According to r2SCAN+rVV10, Cd2Ge2As3N [C2] has a bulk modulus K of 77 GPa. According to r2SCAN, Sn(PO4)F [Pnma] has a bulk modulus K of 66 GPa. According to LDA, Mo [Im-3m] has a bulk modulus K of 295 GPa. When Mo (Im-3m) is measured, the bulk modulus is 272.5 GPa (300 K). At the r2SCAN level, Fe5Ga4Mn [#47] shows a bulk modulus K of 132 GPa.